DFT results

Compound  Functional  Remark  Closest W separation at the energetically most favourable adsorption site [angstrom]  Elevation above the unadsorbed surface's outermost atom at the energetically lowest site [angstrom]  Bader charge q in the most favorable site [e]  Absolute Hirshfeld spin moment of the adatom at its most stable site [μ_B]
a single Ru adatom on W(110) with Ag in a quarter of its top layer  r²SCAN+rVV10  the added element's arrangement is assumed  2.42  1.31  -0.61  0.00